Calculated properties

| compound | symmetry | case | theory | result |
|---|---|---|---|---|
| tetragonal MoGeSi | P4/mmm | +1.5% biaxial strain in the (001) plane, other dimensions held | DFT (PBEsol) | mean nearest-neighbor separation 2.628 Å; d_min(Si–first shell) 2.554 Å; longest Si bond length in the first coordination shell 2.723 Å |
| rhombohedral AgNaBr2 | R-3m | on the lattice of AgNaCl2 | DFT (PBEsol) | mean nearest-neighbor separation 2.754 Å; average distance from the Br site to its 6 nearest neighbors 2.763 Å |